Q: What does MVS give for the (001) surface of LiGaSi2O6 clinopyroxene in C2/c (film thickness 9.9 Å)?
A: The calculated lowest direct band-gap energy E_dir is 3.372 eV.

Q: What does HISS give for the (010) surface of YHOS in P21/m (5.8 Å film)?
A: The calculated lowest direct band-gap energy E_dir is 4.268 eV.